First-principles data

* AgPb (Pm-3m): rSCAN electronic DOS in a window of about ±0.4 eV centered on the Fermi energy 0.321 states/eV per atom, mixing enthalpy (reference states: Pb and Ag, both in space group Im-3m) 85.94 meV atom⁻¹
* Si4CGe3 (R3m), Al substituting for Si (site 1 of 4), 6.25% Al: GFN1-xTB (tight binding) electronic DOS in a window of about ±0.4 eV centered on the Fermi energy 0.182 states/eV per atom